Computed values

At the HSE06 hybrid DFT level, an added Cl atom (bonded to 1 Si at 2.00 Å; 4.9 Å into the amorphous SiO2 from the interface) at a Si dangling bond (backed by three O) with added Cl (charge 0; 4.6 Å into the amorphous SiO2 from the interface) in a stack of SiO2 on Si0.75Ge0.25(110) biaxially strained to the Si lattice constant (remark: one small model of the interface) shows a ground-state IAO charge of Cl of -0.27 e.